With r²SCAN+rVV10, we obtain for AuTlSb (Pna21) a distance between the nearest gold and antimony atoms of 2.71 Å and a distance between the nearest gold and thallium atoms of 2.89 Å.
With DFT-r2SCAN, we obtain for orthorhombic CrTh3N6 (Cmc2_1) a distance between the nearest chromium and nitrogen atoms of 1.73 Å and a distance between the nearest thorium and nitrogen atoms of 2.28 Å.
With DFT-r2SCAN, we obtain for orthorhombic ScZr3Al2 (Pnma) a distance between the nearest zirconium and aluminum atoms of 2.92 Å and a distance between the nearest scandium and aluminum atoms of 3.00 Å.
With DFT-r2SCAN, we obtain for orthorhombic Mg8Pt2Si (Immm) a distance between the nearest magnesium and platinum atoms of 2.71 Å, a distance between nearest magnesium atoms of 2.79 Å and a distance between the nearest magnesium and silicon atoms of 2.81 Å.
Calculations on orthorhombic Pd2BiTe (Pbcm) with DFT-r2SCAN yield a distance between the nearest palladium and tellurium atoms of 2.75 Å and a distance between the nearest palladium and bismuth atoms of 2.85 Å.
With DFT-r2SCAN, we obtain for ScMnGe (P-62m) a distance between the nearest manganese and germanium atoms of 2.56 Å and a distance between the nearest scandium and germanium atoms of 2.81 Å.
With r²SCAN+rVV10, we obtain for Ag2CdGeCl6 (R3) a distance between the nearest cadmium and chlorine atoms of 2.59 Å, a distance between the nearest germanium and chlorine atoms of 2.61 Å and a distance between the nearest silver and chlorine atoms of 2.62 Å.
Calculations on orthorhombic GdRuCu (Imma) with DFT-r2SCAN yield a distance between nearest copper atoms of 2.54 Å, a distance between nearest ruthenium atoms of 2.59 Å and a distance between the nearest gadolinium and ruthenium atoms of 3.02 Å.
Calculations on Co2NbGa (Fm-3m) with DFT-r2SCAN yield a distance between the nearest cobalt and gallium atoms of 2.57 Å and a distance between the nearest cobalt and niobium atoms of 2.57 Å.
Calculations on triclinic KGeH2 (P1) with DFT-r2SCAN yield a distance between the nearest germanium and hydrogen atoms of 1.59 Å and a distance between the nearest potassium and hydrogen atoms of 2.73 Å.
With r²SCAN+rVV10, we obtain for monoclinic Ni2VTeSe2 (P2_1/m) a distance between the nearest nickel and selenium atoms of 2.33 Å, a distance between the nearest vanadium and selenium atoms of 2.40 Å and a distance between the nearest nickel and tellurium atoms of 2.47 Å.
With r²SCAN+rVV10, we obtain for tetragonal CsK2OCl (P4/mmm) a distance between the nearest potassium and oxygen atoms of 2.57 Å, a distance between the nearest cesium and oxygen atoms of 2.85 Å and a distance between the nearest cesium and chlorine atoms of 3.63 Å.